compound & space group & case & theory & result \\
\hline
As1 Ga1 In2 P2 & Cm, no. 8 & - & HSE06 & mean atomic volume 25 Å^3/atom \\
Co16 Nb7 W1 & P-43m, no. 215 & - & SevenNet-l3i5 (machine-learned potential) & E_form -0.2 eV/atom \\
Fe2PtPdSi2 & P4mm & Os substituting for Fe, 1 in 8 & vdW-DF2 & D(E) averaged from about 0.4 eV below to about 0.4 eV above EF 0.592 states/eV per atom; degree of spin polarisation around EF -60.04 %; M_tot per cell 14.44 μ_B; maximum atom-resolved spin moment 2.115 μ_B \\
ordered MoS₀.₅SeTe₀.₅ & - & Br at the S position (Br_{S}) in a sheet, 25% Br & HSE12s & M_tot per cell 1 μ_B; maximum atom-resolved spin moment 0.872 μ_B \\